Simulation summary

1. tetragonal Zn2SiO4 (zinc orthosilicate) (I-42d), neutral Si-site vacancy (V_Si), 28-atom cell, μi = μi(pure element): DFT-PBEsol formation enthalpy 14.74 eV
2. Si2GeSn (R3m), neutral Sn interstitial, 52-atom cell, from the pure elements: DFT-PBE formation enthalpy 2.52 eV
3. trigonal SnSTe (P3m1), neutral H interstitial defect (H_i), 24-atom cell, μi = μi(pure element): MACE-MPA-0 (machine-learned potential) (remark: doubtful: it includes the strain energy of another functional's geometry) formation enthalpy 0.44 eV
4. monoclinic PtNi3Si4 (Pm), neutral Si-on-Ni antisite defect (Si_Ni) (site 2 of 3), 32-atom cell, μi = μi(pure element): DFT-r2SCAN (remark: doubtful: it includes the strain energy of another functional's geometry) formation enthalpy 2.96 eV
5. cubic spinel cadmium indium oxide, neutral O-site vacancy (V_O), 28-atom cell, μi = μi(pure element): RPBE (remark: doubtful: it includes the strain energy of another functional's geometry) formation enthalpy 3.22 eV
6. orthorhombic LiAuS (Fddd), neutral S-on-Au antisite defect (S_Au), 24-atom cell, μi = μi(pure element): DFT-PBEsol (remark: doubtful: it includes the strain energy of another functional's geometry) formation enthalpy 1.11 eV
7. beta-LAH, neutral Li-site vacancy (V_Li), 60-atom cell, μi = μi(pure element): SCAN (remark: doubtful: it includes the strain energy of another functional's geometry) formation enthalpy 4.06 eV
8. monoclinic NiGa2S4 (nickel thiogallate) (C2/m), neutral native Ga interstitial (Ga_i), 28-atom cell, μi = μi(pure element): rev-vdW-DF2 formation enthalpy 0.59 eV
9. triclinic NiAl7 (P-1), neutral N interstitial defect (N_i), Ni-rich case, periodic cell with 32 atoms: DFT (LDA) (remark: doubtful: it includes the strain energy of another functional's geometry) formation enthalpy -1.58 eV
10. rhombohedral ordered Ge1.5Si1.5N4 (R-3m), neutral Ge-on-Si antisite defect (Ge_Si) (4-fold site), 28-atom cell, μi = μi(pure element): PET-OMat-S (machine-learned potential) formation enthalpy 1.95 eV
11. Mg (Fm-3m), neutral Mg vacancy, 27-atom cell, from the pure elements: DFT-PBE (remark: doubtful: it includes the strain energy of another functional's geometry) formation enthalpy 0.97 eV; vs lab value: Mg (hcp, P63/mmc): vacancy formation energy 0.79 eV (one of two values listed)
12. D03 triiron aluminide, neutral Al-site vacancy (V_Al), Fe-rich case, periodic cell with 32 atoms: MACE-MPA-0 (machine-learned potential) formation enthalpy 1.99 eV
13. hcp Li (P63/mmc), neutral H interstitial, 48-atom cell, from the pure elements: SevenNet-l3i5 (machine-learned potential) formation enthalpy -0.73 eV
14. NbMo2 (P-3m1), neutral Nb vacancy, 27-atom cell, Mo-rich: DFT-PBEsol formation enthalpy 3.38 eV
15. orthorhombic In2GaN3 (Imm2), neutral Ga-site vacancy (V_Ga), 30-atom cell, μi = μi(pure element): DFT-PBEsol formation enthalpy 7.53 eV
16. Ga2AlAs3 (Imm2), neutral As-on-Ga antisite, 30-atom cell, from the pure elements: DFT-PBEsol formation enthalpy 2.01 eV
17. NbWO4 (P-6m2), neutral O vacancy (next to 3 W), 24-atom cell, from the pure elements: DFT-r2SCAN (remark: doubtful: it includes the strain energy of another functional's geometry) formation enthalpy 4.86 eV
18. trigonal YSc2N3 (P-3m1), neutral Sc-site vacancy (V_Sc), 24-atom cell, μi = μi(pure element): DFT-PBE (remark: doubtful: it includes the strain energy of another functional's geometry) formation enthalpy 9.56 eV
19. trigonal TaWS3Te (P3m1), neutral Te-site vacancy (V_Te), 24-atom cell, μi = μi(pure element): PBE+D3(BJ) formation enthalpy 2.22 eV
20. trigonal HfZrTiN3 (P3m1), neutral N-site vacancy (V_N) (next to 3 Hf and 3 Ti), 24-atom cell, μi = μi(pure element): DFT-PBE (remark: doubtful: it includes the strain energy of another functional's geometry) formation enthalpy 3.14 eV
21. alpha-germanium(IV) nitride, neutral Ge-site vacancy (V_Ge) (site 2 of 2), N-rich case, periodic cell with 28 atoms: DFT-PBE (remark: doubtful: it includes the strain energy of another functional's geometry) formation enthalpy 8.08 eV
22. hexagonal PbBr2 (lead dibromide) (P6_3mc), neutral Br-on-Pb antisite defect (Br_Pb), Br-rich case, periodic cell with 24 atoms: DFT (LDA) (remark: doubtful: it includes the strain energy of another functional's geometry) formation enthalpy 0.66 eV
23. 2H-molybdenum(IV) telluride (P6_3/mmc), neutral Mo-site vacancy (V_Mo), Mo-rich chemical potentials, 24 atoms per supercell, biaxial ε∥ = +1% in (0001): MACE-MPA-0 (machine-learned potential) (remark: doubtful: it includes the strain energy of another functional's geometry) formation enthalpy 2.09 eV
24. monoclinic ordered Ga0.2Al0.8As0.8Sb0.2 (Cm), neutral Al-site vacancy (V_Al) (site 2 of 4), 30-atom cell, μi = μi(pure element): DFT-PBE (remark: doubtful) formation enthalpy 3.18 eV